Computed values

orthorhombic PtZn3 (space group Pmm2)
functional: HSE06
density of states within about 0.2 eV of the Fermi level: 0.243 states/eV per atom
mean Fermi velocity: 11.32 10⁵ m/s
shear modulus (Hill average): 51.78 GPa
Young's modulus (Hill average): 137.2 GPa
Poisson's ratio (Hill average): 0.325
longitudinal speed of sound in a polycrystal: 4.214 km/s

orthorhombic TiRh5 (space group Cmmm), -2% uniaxial strain along [001]
functional: r2SCAN
density of states within about 0.2 eV of the Fermi level: 1.025 states/eV per atom
energy relative to the unstrained cell: 4.641 meV/atom
uniaxial stress, positive in tension: -5.303 GPa